{"compound": "silanol-terminated SiO2(101) in the α-cristobalite structure, α_OH = 4.9 OH/nm² (single silanols only)", "system": "reaction O-V(NMe2)3* + H2O → O-V(NMe2)2(OH)* + HNMe2 (co-reactant's ligand exchange; following O-H* + V(NMe2)4 → O-V(NMe2)3* + HNMe2; the grafted V is bonded to one O of the surface), 1.63 nm² cell", "method": "RPBE//r2SCAN+rVV10", "remark": "r2SCAN+rVV10 missed its lab check on barriers; the reference surface isn't in its lowest form; the reference surface relaxed to a lower form", "activation energy with respect to the adsorbed reactant [eV]": 0.46, "apparent barrier referenced to separated reactants [eV]": 0.39, "energy barrier of the reverse surface reaction, from adsorbed products [eV]": 0.56, "effective energy barrier including the desorption step (largest climb from any state to any later state) [eV]": 0.46}
{"compound": "Ge(110), with one H on each top Ge atom", "system": "etch step (*Ge)(*GeH)2GeCl + HCl(g) → (*GeH)2GeCl2 + *GeH (HCl breaking the Ge-Ge back bond), 1.36 nm² cell", "method": "RPBE//r2SCAN+rVV10", "remark": "r2SCAN+rVV10 missed its lab check on barriers", "reaction barrier measured from the adsorbed initial state [eV]": 1.93, "ΔE‡ measured from the separated reactants [eV]": 1.95, "reverse activation barrier [eV]": 1.78}
{"compound": "Si(111), with one OH on each top Si atom", "system": "reaction O-H* + SiH3(NiPr2) → O-SiH3* + HNiPr2 (first ligand exchange), 1.15 nm² cell", "method": "HSE06-D3(BJ)//r2SCAN+rVV10 with a ωB97M-V cluster correction", "remark": "r2SCAN+rVV10 missed its lab check on barriers", "ΔE‡ relative to the adsorbed reactants [eV]": 0.39, "E(TS) − E(separated reactants) [eV]": -0.19, "reverse energy barrier from the product state before desorption [eV]": 0.95, "overall E_a (max. rise from any state to a later state, incl. desorption) [eV]": 0.39}
{"compound": "amorphous Si3N4 with 4.3 F and 4.3 NH per nm²", "system": "etch step H(g) → H (on the site's neighbour N), with none of the surface's bonds parted (the first reaction of H• near the Si-N back bond (to *NH) of (*N)2(*NH)SiF), near the site: one N that starts bonded to H at 1.01, Si at 1.69 and Si at 1.71 Å, 1.16 nm² cell", "method": "HSE06-D3(BJ)//r2SCAN+rVV10", "remark": "this method missed its lab check on barriers; another bond may react more easily; its edge-sharing tetrahedra may be unusually reactive; one patch of a glass that a learned potential made; one site of one small amorphous model; semilocal DFT tends to lower or remove radicals' barriers; the surface is metastable, as it has a lower form", "reaction barrier measured from the adsorbed initial state [eV]": 0.84, "ΔE‡ measured from the separated reactants [eV]": 0.82, "reverse activation barrier [eV]": 1.56, "overall activation barrier ΔE‡ (largest uphill difference between any state and a subsequent one) [eV]": 0.84}